Al3Nb2Ru(10-10) surface in P63/mmc (8.9 Å thick film) was studied in HSE06, where its workfunction equals 4.05 eV. Within PET-OMAD-S (machine-learned potential), Cl2HRb3 in P-3m1 is found to have a Hill-averaged shear modulus GH of 8.11 GPa, a Hill-averaged Young's modulus of 20.41 GPa, a C11 of 22.92 GPa, a C12 of 8.17 GPa, a C13 of 10.26 GPa and a C33 of 23.43 GPa. A neutral Cd-on-Hg antisite (site 1 of 2) in Cd2Hg2ZnS5 in Cm (50-atom cell, from the pure elements) was studied in PET-OMat-S (machine-learned potential), where its defect formation enthalpy ΔHf equals -1.05 eV. As measured, bulk BaO6Ta2 (tetragonal, P4/mbm) has a band gap of 3.8 eV. Within HISS+SOC, BaO6Ta2(010) surface in C2/m (7.8 Å thick film) is found to have a computed min. direct gap of 6.044 eV. Vac_{Zn}^0 (site 3 of 3) in SiSr4Zn3 in Pmm2 (32-atom host supercell, chemical potentials taken from the elemental phases) was studied in PET-OMat-S (machine-learned potential), where its defect formation enthalpy ΔHf equals 0.73 eV. Within r2SCAN, GeTaV(010) surface in Pnma (6.8 Å thick film) is found to have an electronic DOS in a window of about ±0.2 eV centered on the Fermi energy of 0.614 states/eV per atom. SSe2Te3Zn6 in P3m1 was studied in HSE06 (remark: doubtful: it includes the strain energy of another functional's geometry), where its formation enthalpy equals -0.71 eV per atom. A freestanding sheet of AtHfN in Pmmn (1 monolayer) was studied in HSE06+D3, where its electron effective mass m* equals 0.26 m_e. Within HSE06, HfN3Zr2 in P21/m is found to have an average volume per atom of 11.8 Å^3/atom. H4PdRb2(100) surface in P42/mnm (8.7 Å thick film) was studied in r2SCAN+D3(BJ), where its surface energy equals 0.28 J/m^2. Within PBEsol, Vac_{Ag}^0 (site 3 of 4) in Ag9AlZn2 in P4/mmm (24-atom supercell) is found to have an electronic DOS in a window of about ±0.4 eV centered on the Fermi energy of 0.290 states/eV per atom. Se_{Pb}^0 in GeLi2PbS3Se in Cm (32-atom host supercell, chemical potentials taken from the elemental phases) was studied in vdW-DF3-opt2 (remark: doubtful: it includes the strain energy of another functional's geometry), where its defect formation enthalpy ΔHf equals 2.34 eV.